Relaxed structures from a DFT study of the recoil ejection of O from the surface of initially bare cubic TaN(100), then modified (N replaced by O: 10.4 per nm²)

They can include metastable forms, forms that only their symmetry keeps from distorting, and reference structures, such as a clean host or a free molecule. Many lattices were held, and may come from another functional. Learned potentials proposed many of the starting structures, and made any amorphous part.

A slab (24 N, 8 O and 32 Ta atoms), relaxed in r2SCAN with the first 32 atoms held:
64
Lattice="8.7743 0 0 0 8.7743 0 0 0 22.3" pbc="T T F"
N 0 0 2
Ta 2.194 0 2
N 4.387 0 2
Ta 6.581 0 2
Ta 0 2.194 2
N 2.194 2.194 2
Ta 4.387 2.194 2
N 6.581 2.194 2
N 0 4.387 2
Ta 2.194 4.387 2
N 4.387 4.387 2
Ta 6.581 4.387 2
Ta 0 6.581 2
N 2.194 6.581 2
Ta 4.387 6.581 2
N 6.581 6.581 2
Ta 0 0 4.194
N 2.194 0 4.194
Ta 4.387 0 4.194
N 6.581 0 4.194
N 0 2.194 4.194
Ta 2.194 2.194 4.194
N 4.387 2.194 4.194
Ta 6.581 2.194 4.194
Ta 0 4.387 4.194
N 2.194 4.387 4.194
Ta 4.387 4.387 4.194
N 6.581 4.387 4.194
N 0 6.581 4.194
Ta 2.194 6.581 4.194
N 4.387 6.581 4.194
Ta 6.581 6.581 4.194
Ta 8.675 2.094 6.321
Ta 6.481 4.288 6.321
Ta 4.288 6.482 6.321
Ta 2.094 8.675 6.321
Ta 6.67 0.09 6.376
Ta 4.477 2.283 6.376
Ta 2.283 4.477 6.376
Ta 0.09 6.67 6.376
N 5.364 0.977 7.895
N 3.17 3.171 7.895
N 0.977 5.364 7.895
N 7.557 7.558 7.895
N 2.38 0.187 8.418
N 0.186 2.38 8.418
N 6.767 4.574 8.418
N 4.573 6.767 8.418
Ta 0.223 0.224 8.568
Ta 6.804 2.417 8.568
Ta 4.61 4.611 8.568
Ta 2.417 6.804 8.568
Ta 3.676 1.483 9.259
Ta 1.482 3.677 9.257
Ta 8.063 5.87 9.259
Ta 5.87 8.064 9.257
O 7.333 0.753 9.691
O 5.139 2.946 9.691
O 2.946 5.14 9.691
O 0.752 7.333 9.691
O 4.544 0.158 10.378
O 2.351 2.351 10.379
O 0.157 4.545 10.378
O 6.738 6.739 10.379
